When electron-impact cracking of AlCl2(SH) gas to AlCl(SH)⁺ + Cl + 2e⁻ is calculated with B2GP-PLYP-D3(BJ)//ωB97X-D3(BJ) (remark: not checked against measurements), the thermochemical threshold energy at 0 K is 12.36 eV.

We ran PBE0-D3(BJ) on r2SCAN+rVV10 geometries on one CH4 molecule in hydrogenated amorphous silicon carbide (SiC:H) with 42% H (modelled as Si40C44H60) (at one cell's lowest site, centred 2.2 Å from the nearest atom of the undisturbed glass, closest contact H to H 1.89 Å) (remark: not checked against measurements; the glass is a bond-switching model) and found that its solution energy (from the free gas, negative if bound) is 0.01 eV.